Computed values

With DFT (r2SCAN), we obtain for triclinic HfZr$_2$TiO$_8$ [P$\bar{1}$, No. 2] a cell volume per atom of 10.7 Å3/atom.

With DFT (r2SCAN), we obtain for orthorhombic LaTiN$_2$ [Pnma, No. 62] a cell volume per atom of 13.7 Å3/atom.